Compound, Space group, Functional, Re(ε) at 633 nm, Imaginary dielectric function ε_2(633 nm)
BaPd4Zn8, I4/mmm, r²SCAN, -9.3, 13
Sc5Zr4Zn, P4/mmm, r²SCAN, -2.1, 17